* Ni2TaAl (space group P4/mmm): mBEEF formation energy per atom -0.50 eV/atom